## reaction HI* → H* + I* on Ru(0001) precovered with 2.5 acac per nm², 1.59 nm² cell, acac: acetylacetonate
optB88-vdW//rev-vdW-DF2 results
remark: the same calculation in rev-vdW-DF2 missed its lab check on clean surfaces' barriers; the layer rearranges into a higher form than its reference, and a lower one may exist; a lower path, on which other bonds change too, may exist; the saddle is mainly another motion than the bond's breaking
reverse activation barrier from the separately adsorbed products: 2.91 eV

## amorphous oxide with a metal composition of In:Ga:Zn = 1:1:2, O atom (bonded to 2 Ga and 1 Zn; 3.70 Å from the defect) at interstitial H (charge -1; as a hydroxyl; nearest metals Ga at 2.3 Å, Zn at 2.5 Å, Ga at 2.5 Å, Ga at 2.8 Å and Zn at 3.0 Å)
HSE06 on r2SCAN geometries results
remark: such values missed their lab check; a learned potential made the glass; metals trap two of the electrons, and in HSE06 such forms are almost never as stable as charge +1; includes a lasting rearrangement of the glass
¹⁷O quadrupole coupling C_Q (eQV_zz/h): 5.35 MHz

## low-cristobalite SiO$_2$(101) with surface Si–CH$_3$ species at an areal density of 4.9 nm⁻², C atom (in C5H8O2; bonded to 3 H and C; one of 2 alike) of reacted acetylacetone (enol) (turned into C6H11O2 (with CH3 from the slab, on Si)), surface coverage 0.61 nm⁻²
PBEsol ΔSCF on r2SCAN+rVV10 geometries results
remark: not checked against measurements; other products may be lower
ΔBE(C 1s) relative to the C bonded to 3 H and C in gaseous acacH, average of 2 such atoms: -1.59 eV

## amorphous Ta3N5, one Ar atom, at one cell's bottleneck, in a ring of 5 Ta and 5 N atoms, centred 1.68 Å from the nearest atom of the undisturbed glass, closest contact Ar to N 2.50 Å
r2SCAN on r2SCAN+rVV10 geometries results
remark: not checked against measurements; a learned potential made the glass; bonds of the glass change; a lower path may be missing
permeation activation energy E$_P$ (maximum along the most favorable pathway through the glass, measured from the free gas): 5.12 eV
diffusion energy barrier ΔE$_{diff}$ (top of the easiest pathway through the glass, with the lowest-energy site as zero): 4.70 eV

## bare Ir(111), band of the C-C stretch of CH bonded to two C and Pt (the 2nd highest in wavenumber of 3 such; one mode per cell) at the reacting site after the step Pt(MeCp)Me3 → C9H15Pt* + H* (Pt(MeCp)Me3 dissociates at a C-H bond of the ring's methyl), 1.0 nm² cell
DFT (PBEsol) results
remark: such values missed their lab check in r2SCAN+rVV10; the product may have lower forms
ω$_{harm}$: 1352 cm^-1

## gaseous Mo(C6H6)(CO)2, name: (benzene)dicarbonylmolybdenum
binary-encounter-Bethe (BEB) theory on G0W0 levels//ωB97X-D3(BJ) results
remark: not checked against measurements
total electron impact ionisation cross-section at 50 eV: 26.3 Å²
total electron impact ionisation cross-section at 70 eV: 27.7 Å²
total electron impact ionisation cross-section at 100 eV: 26.9 Å²
total electron impact ionisation cross-section at 200 eV: 21.5 Å²
total electron impact ionisation cross-section at 500 eV: 12.7 Å²
total electron impact ionisation cross-section at 1000 eV: 7.74 Å²

## rhombohedral Bi$_2$Se$_3$, $\mathrm{Nb_{Bi}}$ center, μ$_i$ = μ$_i$(pure element) for every species
rev-vdW-DF2 with HSE06 band edges results
remark: not checked against measurements
midgap formation energy: -0.82 eV
equilibrium charge state for a mid-gap Fermi level: 2 e

## O vacancy capturing one H in amorphous In-W-O (In:W = 5:1), H attached to In (1.91 Å) and a second In (2.12 Å), 2.74 Å from the closest O, charge state q = +1
DFT (r2SCAN) results
remark: a learned potential made the glass; this method's wavenumbers just missed their lab check
largest harmonic wavenumber of the hydrogen vibrations: 1248 cm^-1
Bader charge on H: -0.49 e

## amorphous indium zinc oxide with an atomic In:Zn ratio of 1:5, Zn atom (bonded to 4 O; 2.90 Å from the defect) at interstitial H (charge +1; as a hydroxyl; nearest metals Zn at 2.4 Å, Zn at 2.6 Å, Zn at 2.6 Å, Zn at 2.8 Å and Zn at 2.9 Å)
DFT (r2SCAN) results
remark: not checked against measurements; a learned potential made the glass; includes a lasting rearrangement of the glass; without the cell's charged background, about 0.2 eV higher per unit of positive charge; with the core hole its sign may differ
ΔE$_B$(Zn 1s, initial state) with respect to the pristine-film Zn average: -0.21 eV
initial-state Zn 1s core-level binding energy shift relative to the same atom in the defect-free structure: 0.09 eV

## AlTi$_2$N in P6$_3$/mmc, no. 194, $\mathrm{Os_{Ti}}$ center
optB86b-vdW on r2SCAN geometries results
remark: not checked against measurements
solution energy of Os relative to bulk Os and bulk Ti: 2.73 eV

## NH$_2$/NH-terminated β-Si$_3$N$_4$(0001) (6.0 NH$_2$ nm⁻², 6.0 NH nm⁻²), band of the free N-H stretch of hydrogen-bonded NH2 bonded to Hf and Si (the lower in wavenumber of 2 such; one mode per cell) at the reacting site after the step N-HfCl(NH2)2* + NH3 → N-Hf(NH2)3* + HCl (earlier: HfCl4 binds at N-H and loses Cl as HCl, then NH3 replaces the grafted group's Cl with NH2, releasing HCl (twice)), 1.5 nm² supercell
DFT (PBEsol) results
remark: not checked against measurements; the product may have lower forms
integrated IR absorption intensity per cell, polarised along the surface normal: 3.3 km/mol

## trivalent silicon center (three Si-Si back bonds) plus added chlorine near the (001) Si/HfSiO$_4$ boundary, 0.7 Å into the silicon from its upper (001) interface with HfSiO$_4$ (interface 1)
DFT (r2SCAN) results
remark: one site in one model; the site was built around H, so may be tight; a lower structure may be missing; not checked against measurements
energy gain on capture of a free Cl atom (positive if bound) without change of the charge state 0: 3.51 eV
Cl detachment energy to a free atom (electron chemical potential at the Si valence band top, positive if bound): 3.51 eV
chlorine binding energy referenced to the free atom for a Fermi level in the middle of the silicon band gap (positive when bound): 3.51 eV
energy required to remove Cl as a free atom with E$_F$ at the bottom of the Si conduction band: 3.43 eV

## conversion of adsorbed Al(CH₃)₂Cl and adsorbed RuF₅ into adsorbed Al(CH₃)₂ClF and adsorbed RuF₄ on Al/Ru-terminated RuAl(110)
harmonic transition-state theory on r2SCAN+rVV10//rev-vdW-DF2 results
remark: the same calculation in rev-vdW-DF2 missed its lab check on barriers; the path may rise further; only an estimate, as no saddle converged; the slab's lower magnetic state isn't used; further bonds break past the saddle
lg(k$_f$/s⁻¹) at 200 °C, site-normalised, unit coverages: 9.8
lg(k$_f$/s⁻¹) at 300 °C, site-normalised, unit coverages: 10.2
lg(k$_f$/s⁻¹) at 400 °C, site-normalised, unit coverages: 10.4

## AlMo$_3$ in Pm$\bar{3}$n, no. 223, He at a vacancy trap on the Al sublattice
RPBE on rescaled r2SCAN geometries results
remark: not checked against measurements
base-10 logarithm of the number of vacancies per host atom needed to bind half of the helium atoms at 100 °C: -37.1
base-10 logarithm of the number of vacancies per host atom needed to bind half of the helium atoms at 400 °C: -20.7
base-10 logarithm of the number of vacancies per host atom needed to bind half of the helium atoms at 800 °C: -13.1

## otherwise clean GaAs(001) with the c(4×4)α reconstruction, reaction Cl* + H* → HCl(g) (recombinative desorption) at the two atoms of one dimer (Ga-Cl and As-H), dimer located midway along its block, lateral cell area 1.28 nm²
rev-vdW-DF2//r2SCAN+rVV10 results
remark: not checked against measurements
overall reaction energy, products separated: 0.90 eV
reaction energy with products still adsorbed: 0.67 eV
E$_{des}$ (product): 0.22 eV

## HfS$_2$, P-3m1 phase, with 1.04% of S replaced by Cl (3.1 × 10^20 cm^-3), periodically doped bulk layered solid, neutral dopants, cell held at the pristine r2SCAN+rVV10 size and shape, no spin-orbit interaction
TASK on r2SCAN+rVV10 geometries results
remark: the same calculation in HSE06 missed its lab check
electron optical mass (pristine host, rigid-band model, same carrier concentration): 0.680 mₑ
unscreened plasma frequency ħω_p (rigid-band model of the undoped host, same electron density): 0.793 eV

## beta-Ga$_2$O$_3$ in C2/m, no. 12, $\mathrm{Mg_{Ga}}$–$\mathrm{Vac_{Ga}}$ pair, Ga sites with 4 O ligands, mean bond length 1.84 Å, and 4 O ligands, mean bond length 1.84 Å, net spin moment 1 μB when the charge is +1 and 2 μB when it is 0, metastable geometry at charge 0
HISS results
remark: the same atoms are lower as another defect; one charge is never the lowest (negative U); the pair isn't bound at some charges; one vibration describes it poorly; such values missed their lab check
mean number of phonons emitted (Huang–Rhys factor) on relaxing in charge state +1 from the charge 0 geometry: 27
energy of the effective phonon mode at charge +1, 1D configuration coordinate for the +1/0 transition: 100 meV
energy of the effective phonon mode at charge 0, 1D configuration coordinate for the +1/0 transition: 30 meV

## hydroxylated monoclinic HfO$_2$($\bar{1}$11) surface (2.3 terminal OH/nm², 2.3 bridging OH/nm²), C atom (in C16H41HfN4; bonded to 3 H and C; one of 8 alike) of reacted Hf(NEt2)4 (turned into C16H41HfN4 (with H from the slab, on O)), surface coverage 0.57 nm⁻²
r2SCAN on r2SCAN+rVV10 geometries results
remark: other products may be lower
ground-state q$_{Bader}$(C): 0.03 e
QTAIM charge of C in the presence of the core hole, including the hole's charge: -1.13 e
number of electrons gained by the adsorbate on core-hole formation from Bader analysis, which overestimates the charge transfer: 0.09
difference between the highest and lowest initial-state C 1s shifts of like atoms: 0.73 eV

## single Hf atom adsorbed at the B step edge (triangular microfacet) of Ag(111)
r2SCAN+rVV10 results
remark: this method missed its lab check on metal adatoms; the adatom is metastable, as it's lower once it enters or rearranges the surface
E$_{ads}$(step foot) relative to the gas-phase atom (negative = exothermic): -4.379 eV

## interstitial F at the coincidence interface of Al-terminated θ-CuAl2(001) with Ti(0001), one solute per 1.08 nm² of interface, lattice-matched at 3:15 surface cells with a 15° twist, mismatch strain of 0.1% and -3.6% taken up by Ti
DFT (PBEsol) results
remark: the same calculation in r2SCAN missed its lab check; an idealized interface, with no sites tried inside the Ti; the partner has distorted; may depend strongly on the coverage; the interface was relaxed in a higher electronic state; the conductor would break within itself first; the fracture surfaces are metastable
Rice-Wang change in cleavage work per impurity atom (negative when embrittling), impurity left on the CuAl$_2$ side of the cleaved interface: -0.87 eV

## 2×1-reconstructed (100) face of silicon with one hydrogen atom chemisorbed on every dimer atom, band of the symmetric Si-Cl stretch of Cl bonded to Si (mixed with the Si-Si stretch of Si bonded to three Cl and Si; motion of the slab's own bonds; one mode per cell) at the reacting site after the step Si-H* + SiCl4 → Si-SiCl3* + HCl, 1.2 nm² supercell
rev-vdW-DF2 results
remark: the product may have lower forms; less sure, as it couples to atoms that were held
ω$_{harm}$: 375 cm^-1

## sinoite (Si$_2$N$_2$O), $\mathrm{N_{O}}$–$\mathrm{N_{O}}$ pair, charge +2, atom: Si with 4 N at 1.68 to 1.95 Å, 1.9 Å from the defect
PBEsol ΔSCF on r2SCAN geometries results
remark: such values missed their lab check; the frozen core may make Si's shifts 10 to 20% too large; less sure, as charge may have moved towards the hole
binding-energy shift of the Si 2p photoemission peak from its position in the defect-free material: 1.40 eV

## Si0.5Ge0.5(100)-(2×1), with one Cl on each dimer atom, etch step (*Ge)2GeCl2 + HCl(g) → (*Ge)GeCl3 + *GeH (HCl breaking the Ge-Ge back bond; once the site has reacted with 1 HCl), at the Ge that starts bonded to Cl at 2.17, Cl at 2.18, Ge at 2.45 and Ge at 2.46 Å, whose 2.46 Å bond breaks, 1.22 nm² cell
RPBE//r2SCAN+rVV10 results
remark: r2SCAN+rVV10 missed its lab check on barriers; includes the strain of a crowded layer; one random arrangement of the alloy
E(TS) − E(adsorbed reactants): 1.85 eV
energy of the transition state with respect to the infinitely separated reactants: 1.91 eV
reverse barrier height: 1.47 eV
effective activation energy E$_a$,eff (greatest rise from any state to any later state): 1.91 eV

## a-InGaZnO$_4$, Ga atom (with a share of the trapped electrons; neighbours O at 1.87, 1.89 and 1.90 Å; nearest metal Zn at 2.63 Å; 1.89 Å from the defect) at an O vacancy holding one H (charge -1; as H on metal; the missing O was bonded to 1 Ga and 3 Zn; nearest metals Zn at 1.6 Å, Zn at 1.8 Å, Ga at 1.9 Å, Zn at 2.0 Å and In at 3.4 Å)
LAK ΔSCF on r2SCAN geometries results
remark: not checked against measurements; a learned potential made the glass; metals trap two of the electrons, and in HSE06 such forms are almost never as stable as charge +1; without the cell's charged background, about 0.2 eV higher per unit of positive charge
Ga 2p core-level binding energy shift relative to the Ga average in the defect-free film: -0.51 eV